First-principles data

[HSE06] CrCuSeTe (space group P3m1): theoretical bandgap = 0.0 eV
[SCAN] Ti-W compound TiW5 (space group Cmmm): density of states N(E) averaged over approximately EF ± 0.2 eV = 0.466 states/eV per atom